Calculated properties

Task: estimate the r2SCAN+rVV10 result for a single cobalt adatom on Mo(110) whose surface layer is a quarter Pd (remark: functionals disagree on its spin; the added element's arrangement is assumed).
Answer: distance to the nearest Mo atom (at the easiest hop's saddle) 2.36 Å, height above the clean surface's outermost atom (at the easiest hop's saddle) 1.80 Å, Bader charge (at the easiest hop's saddle) 0.04 e and magnitude of its Hirshfeld spin moment (at the easiest hop's saddle) 2.26 μB

Task: estimate the HSE06 on r2SCAN geometries result for a Zn atom (bonded to 4 O; to 3 O without the defect; 3.27 Å from the defect) at interstitial H (charge -1; as a hydroxyl; nearest metals Zn at 2.2 Å, In at 2.4 Å, In at 2.6 Å, Zn at 2.7 Å and Zn at 2.8 Å) in amorphous In-Ga-Zn oxide (In:Ga:Zn = 2:1:3) (remark: such values missed their lab check; a learned potential made the glass; it may ionize in a larger cell; metals trap two of the electrons, and in HSE06 such forms are almost never as stable as charge +1).
Answer: quadrupole coupling C_Q of ⁶⁷Zn 30.4 MHz

Q: What does r2SCAN meta-GGA give for F_O in amorphous In-Ga-Zn-O (In:Ga:Zn = 4:1:1) (at an O site originally bonded to Ga at 1.85 Å, Ga at 1.87 Å, In at 2.13 Å) (remark: a learned potential made the glass; not checked against measurements; one site in one model)?
A: The Fermi level, counted upwards from the conduction band minimum, at which the ion takes two electrons and parts into a neutral O vacancy and a distant ion (charge +1) is 1.04 eV.

Task: estimate the rev-vdW-DF2 result for Al(CH3CH(CH2)CH3)3 adsorbed on Al-terminated RuAl(100) precovered with 1.9 CH3CH(CH2)CH3 per nm² (1.61 nm² cell).
Answer: net Bader charge on the adsorbate -0.47 e, work function change on adsorption -0.19 eV and highest harmonic wavenumber of the adsorbate 3036 cm-1

Task: estimate the PBEsol ΔSCF on r2SCAN+rVV10 geometries result for a surface In atom (bonded to 3 P, and to O of the adsorbate; 0.2 Å below the adsorbate-free surface's top heavy atom) beside the adsorbed product of the step H2O → OH* + H* (H2O dissociates at a bond to H) on bare InP (110) substrate (coverage 0.68 per nm²) (remark: its lab check passed, but had no case like this; its calibration, in a metal, may not carry over; the product may have lower forms).
Answer: core-level In 3d5/2 binding energy (from the vacuum level of the adsorbate-free surface, calibrated to one measured line) 448.82 eV

Q: What does RPBE give for W-for-Si substitutional defect at the coincidence heterointerface between C54 TiSi₂(001) and Ru(0001) (one solute atom per 0.79 nm², matched at 1:3 surface cells, rotated by 29.9°, Ru strained by 2% and 1.4%, with a the shortest axis and c the longest) (remark: the same calculation in r2SCAN missed its lab check; an idealized interface, with no sites tried inside the Ru; the conductor would break within itself first)?
A: The Rice-Wang change in the work of separation per solute atom (negative if embrittling) (solute on the Ru fracture surface) is 0.82 eV.

Task: estimate the PBEsol ΔSCF on r2SCAN+rVV10 geometries result for a Si atom (in Cl4Si2; bonded to 2 Cl and Si, and to N of the surface; one of 2 alike) of reacted Si2Cl6 (split into Cl4Si2 (on Al and N) and 2 × Cl (on Al)) on bare AlN (101̄0) substrate (coverage 1.08 per nm²) (remark: not checked against measurements; other products may be lower).
Answer: core-level Si 2p3/2 binding-energy shift (relative to Si bonded to 3 Cl and Si in gaseous Si2Cl6) -1.63 eV

Task: estimate the r2SCAN meta-GGA result for the (Ge_Y–N_O) defect complex in bixbyite yttrium oxide (charge +1, C1 symmetry, atom: the defect's N, with 1 Ge, 3 Y and 5 O as neighbours).
Answer: single-atom (Einstein) wavenumber (stiffest axis, with all other atoms held) 609 cm-1, single-atom (Einstein) wavenumber (middle axis, with all other atoms held) 323 cm-1 and single-atom (Einstein) wavenumber (softest axis, with all other atoms held) 311 cm-1

Task: estimate the transition-state theory with Eckart tunneling on PW6B95-D3(BJ)//ωB97X-D3(BJ) result for the gas-phase proton-transfer reaction Sn(CH₃)₄ + HCl → Sn(CH₃)₃Cl + CH₄ (remark: the same calculation in ωB97M-V missed its lab check on rates).
Answer: log10 of the rate constant in cm³ molecule⁻¹ s⁻¹ (100 °C, high-pressure limit) -24.2, log10 of the rate constant in cm³ molecule⁻¹ s⁻¹ (200 °C, high-pressure limit) -21.8, log10 of the rate constant in cm³ molecule⁻¹ s⁻¹ (300 °C, high-pressure limit) -20.2 and log10 of the rate constant in cm³ molecule⁻¹ s⁻¹ (400 °C, high-pressure limit) -19.0

Q: What does transition-state theory on RPBE with PBEsol's prefactor give for a single Ir adatom on Pd(111) (remark: the same calculation in r2SCAN+rVV10 missed its lab check on barriers; the slab's magnetism may be an artefact)?
A: The rate per path of hopping in the easiest direction (25 °C) is 3.3e+10 s⁻¹ and the rate per path of hopping in the easiest direction (100 °C) is 7.7e+10 s⁻¹.

Task: estimate the HSE06 ΔSCF result for an N atom (bonded to 1 Si at 1.76 Å and 3 Ga at 1.98 to 2.04 Å; bonded to the added Si; 1.4 Å into the GaN from the interface at the Ga face (0001) of GaN) at a Ga dangling bond (backed by three N) with Si in place of the Ga (charge +1; spin moment 1 μB; 0.9 Å into the GaN from the interface at the Ga face (0001) of GaN) in a stack of SiO2 on the polar faces of GaN (remark: atoms' shifts narrowly missed their lab check; one small model of the interface; the mean of any spin-split line).
Answer: core-level N 1s binding-energy shift (relative to the mean line inside the GaN without the defect) 0.65 eV

Q: What does r2SCAN+rVV10 give for layered La-doped Pca2₁ HfO₂, La on 12.5% of cation sites filling adjacent cation planes ⊥ b in turn, with compensating vacancies on 3.12% of O sites (stress-free, Hf28La4O62 cell)?
A: The mean static permittivity (at fixed strain) is 23.1, the static permittivity along the long axis a (at fixed strain) is 20.8, the static permittivity along b (at fixed strain) is 22.9 and the static permittivity along the polar axis c (at fixed strain) is 25.5.

Task: estimate the PBEsol on HSE06 geometries result for the (La_Hf–La_Hf) defect complex in monoclinic hafnium oxide (space group P2₁/c) (charge -1, spin 1/2, about C1 symmetry, nucleus: Hf with 7 O at 2.06 to 2.20 Å, 2.16 Å from the atom with the most spin) (remark: this charge is never the stable one).
Answer: net spin on the atom (in its Voronoi cell) -0.012 electrons

Q: What does HSE06 hybrid DFT give for the (Al_Ge–P_Ge) defect complex in alpha-quartz germanium dioxide (space group P3₁21) (in its lowest form at each charge) (remark: its two charges lie on unlike sites or axes; not checked against measurements)?
A: The transition level above valence band (+1/0) is 0.83 eV, the pressure coefficient of the transition level's height above the valence band (+1/0) is 16 meV/GPa and the pressure coefficient of the transition level's depth below the conduction band (+1/0) is 40 meV/GPa.

Task: estimate the DFT (PBEsol) result for the band of the bend of CH bonded to two C and Ru (mixed with the C-C stretch of CH bonded to two C and Ru; the 4th highest in wavenumber of 5 such; 2 modes per cell) at the reacting site before the step O-Ru(C5H5)* + H2O + H2O → O-Ru(OH)* + CpH + H2O (earlier: RuCp2 binds at O-H and loses Cp as CpH) on OH-terminated α-cristobalite SiO₂(101) with 4.9 single Si-OH groups per nm² (1.6 nm² cell) (remark: such values missed their lab check in r2SCAN+rVV10).
Answer: harmonic wavenumber (intensity-weighted mean) 966 cm-1

Task: estimate the ωB97M-V/C-PCM//B3LYP-D4 with no outer waters and a literature proton hydration energy result for the aqueous equilibrium [Ru(C3H4N2)2(H2O)4]³⁺ ⇌ [Ru(C3H4N2)2(OH)(H2O)3]²⁺ + H⁺ (ligand, in any protonation state: imidazole) (remark: the same calculation in ωB97M-V/SMD missed its lab check).
Answer: pKa at 25 °C -11.5

Task: estimate the harmonic transition-state theory on RPBE//rev-vdW-DF2 result for the dissociation of adsorbed MoO₂Br₂ into adsorbed MoO₂Br and Br on the O-covered, Si-terminated Mo₃Si(110) surface (11.8 O nm⁻²) (1.35 nm² cell) (remark: the surface itself rearranges; the layer rearranges into a higher form than its reference, and a lower one may exist; the layer has a lower arrangement that the search missed; the saddle has no imaginary mode on a rigid slab; the reactant is unbound in this method, so this means little).
Answer: log10 of the forward rate constant in s⁻¹ (200 °C) 8.6, log10 of the forward rate constant in s⁻¹ (300 °C) 9.3 and log10 of the forward rate constant in s⁻¹ (400 °C) 9.8

Q: What does r2SCAN+rVV10 give for a single Mg adatom on 1L h-BN?
A: The distance to the nearest N atom (at its lowest site) is 3.84 Å, the height above the clean surface's outermost atom (at its lowest site) is 3.57 Å, the Bader charge (at its lowest site) is 0.06 e and the magnitude of its Hirshfeld spin moment (at its lowest site) is 0.00 μB.

Q: What does DD-r2SCAN give for the (Ge_Si–Siᵢ) defect complex in silicon (net spin 0 μB at charge +2 and 1 μB at charge +1) (remark: one charge is never the lowest (negative U); such values missed their lab check)?
A: The relaxation energy (charge +2, from the geometry of charge +1) is 0.40 eV, the Huang Rhys factor (charge +2, from the geometry of charge +1) is 20, the effective phonon energy (charge +2, along the +2/+1 configuration coordinate) is 20 meV, the relaxation energy (charge +1, from the geometry of charge +2) is 0.21 eV, the Huang Rhys factor (charge +1, from the geometry of charge +2) is 11 and the effective phonon energy (charge +1, along the +2/+1 configuration coordinate) is 19 meV.

Task: estimate the r2SCAN meta-GGA result for an O atom (bonded to 1 In, 1 Ga and 1 Zn; 2.46 Å from the defect) at interstitial H (charge +1; as a hydroxyl; nearest metals Zn at 2.4 Å, In at 2.7 Å, In at 2.7 Å, In at 2.8 Å and Zn at 2.9 Å) in amorphous In-Ga-Zn-O (In:Ga:Zn = 2:1:2) (remark: such values missed their lab check; a learned potential made the glass).
Answer: quadrupole coupling C_Q of ¹⁷O 4.48 MHz and field-gradient asymmetry η 0.49

Q: What does r2SCAN meta-GGA give for an O atom (bonded to 1 In, 1 Ga and 1 Zn at 1.86 to 2.14 Å) in amorphous In-Ga-Zn-O (In:Ga:Zn = 1:2:1) (defect-free, quenched sample 5) (remark: such values missed their lab check; a learned potential made the glass)?
A: The quadrupole coupling C_Q of ¹⁷O is 2.70 MHz and the field-gradient asymmetry η is 0.89.

Q: What does RPBE//r2SCAN+rVV10 give for the etch step *Ga + *AsH2 + HF(g) → *Ga-F + AsH3(g) (HF turning AsH2 into AsH3, with its F going to Ga; once the site has reacted with 2 HF) on adsorbate-free In₀.₅Ga₀.₅As(110) (1.46 nm² cell) (remark: not checked against measurements; the alloy is an ordered stand-in)?
A: The adsorption energy before reaction (negative if bound) is -0.32 eV, the reaction energy (from the separated reactants to the separated products) is 0.34 eV and the reaction energy (from the separated reactants to the adsorbed products, before desorption) is 0.16 eV.

Task: estimate the HSE06 on r2SCAN geometries result for an interstitial Cd in p-OSG (SiCOH), CH3/Si = 2/3 (charge 0, mean over cells' lowest sites) (remark: not checked against measurements; the glass is a bond-switching model).
Answer: solution energy (against a free Cd atom) 0.01 eV

Q: What does LAK on r2SCAN geometries give for an O atom (bonded to 2 In and 2 Zn; 2.74 Å from the defect) at an O vacancy with one H 3.1 Å away (charge -1; as H on metal; the missing O was bonded to 1 In, 1 Ga and 2 Zn; the metals nearest to the vacant site are In at 1.7 Å, In at 2.1 Å, Zn at 2.2 Å, Ga at 2.7 Å and Zn at 3.2 Å) in amorphous In-Ga-Zn-O (In:Ga:Zn = 1:1:2) (remark: such values missed their lab check; a learned potential made the glass; metals trap two of the electrons, and in HSE06 such forms are almost never as stable as charge +1; includes a lasting rearrangement of the glass)?
A: The quadrupole coupling C_Q of ¹⁷O is -2.66 MHz.

Task: estimate the r2SCAN meta-GGA result for F_O in amorphous In-Ga-Zn-O (In:Ga:Zn = 2:1:1) (remark: a learned potential made the glass; not checked against measurements; a lower hop is often missed; one hop doesn't show how mobile it is).
Answer: standard deviation over sites of the lowest single-hop barrier (charge +1, F moves to another place) 0.59 eV

Q: What does r2SCAN+rVV10 give for the ligand transfer O* + MoF6 → O-MoF5* + F*, which hands F to a top In atom (originally bonded to 5 O) on clean In₂O₃(111), bixbyite (D5_3) structure (1.78 nm² cell)?
A: The F-In distance at the transition state (a bond that the reaction forms) is 3.42 Å, the Mo-O distance at the transition state (a bond that the reaction forms) is 1.80 Å, the Mo-F distance at the transition state (a bond that the reaction breaks) is 2.88 Å and the lower bound on the transition state's imaginary frequency is 100 cm-1.

Task: estimate the HSE06 ΔSCF on r2SCAN geometries result for an O atom (of a hydroxyl; neighbours Ga at 1.97 Å (which has 5 O), In at 2.22 Å (6 O), In at 2.47 Å (6 O); H at 0.975 Å; 0.97 Å from the defect) at interstitial H (charge +1; as a hydroxyl; nearest metals Ga at 2.4 Å, In at 2.6 Å, Ga at 2.7 Å, Ga at 2.7 Å and In at 3.2 Å) in amorphous In-Ga-Zn-O (In:Ga:Zn = 3:2:1) (remark: a learned potential made the glass; without the cell's charged background, about 0.2 eV higher per unit of positive charge).
Answer: core-level O 1s binding-energy shift (relative to its element's mean in the defect-free film) 1.50 eV

Task: estimate the r2SCAN+rVV10 result for the band of the symmetric N-H stretch of NH2 bonded to Si (the higher in wavenumber of 2 such; one mode per cell) at the reacting site after the step N-H* + SiMe3(NMe2) → N-SiMe3* + HNMe2 on amorphous Si3N4 with 4.3 NH2 and 4.3 NH per nm² (1.2 nm² cell) (remark: not checked against measurements; one small patch, and a learned potential made the glass; the product may have lower forms).
Answer: infrared intensity (per cell, field normal to the surface) 1.8 km/mol

Q: What does harmonic transition-state theory on rev-vdW-DF2 give for the reaction Ru(Me-amd)2(CO)2* → Ru(Me-amd)(CO)2* + Me-amd* on Ru(10-15) precovered with 17.7 Si per nm² (1.69 nm² cell, Me-amd: N,N'-dimethylacetamidinate) (remark: this method missed its lab check on clean surfaces' barriers; the surface itself rearranges; the layer rearranges into a lower form than its reference; the layer is metastable; DFT didn't follow the whole path)?
A: The log10 of the backward rate constant in s⁻¹ (300 °C, per site at unit coverages) is -14.1.

Q: What does LAK on r2SCAN geometries give for an O atom (bonded to 2 In and 1 Zn; 3.44 Å from the defect) at an O vacancy (charge +2; the missing O was bonded to 2 In and 1 Ga; nearest metals Ga at 1.8 Å, In at 2.0 Å, In at 2.5 Å, In at 3.4 Å and Zn at 3.5 Å) in amorphous In-Ga-Zn oxide (In:Ga:Zn = 3:1:1) (remark: such values missed their lab check; a learned potential made the glass; includes a lasting rearrangement of the glass; the sign means little, as η is near 1)?
A: The quadrupole coupling C_Q of ¹⁷O is -4.35 MHz.

Q: What does optB86b-vdW on r2SCAN geometries give for vacancy-mediated migration of Bi in platinum dialuminide (space group Fm3̄m) (on Al's site, paired with a vacancy of Al) (remark: not checked against measurements; activation energies built on it missed their lab check)?
A: The migration barrier (in all three dimensions) is 0.95 eV and the top of the highest hop in which the guest moves (above the lowest guest-vacancy pair) is 0.78 eV.

Task: estimate the harmonic transition-state theory on rev-vdW-DF2 result for C₂H₅* → C₂H₄* + H* on Al/Cu-terminated η2-CuAl(001) (axes b < c < a) (remark: this method missed its lab check on barriers).
Answer: log10 of the forward rate constant in s⁻¹ (200 °C) -0.4, log10 of the forward rate constant in s⁻¹ (300 °C) 1.8, log10 of the forward rate constant in s⁻¹ (400 °C) 3.3 and log10 of the backward rate constant in s⁻¹ (300 °C, per site at unit coverages) 2.8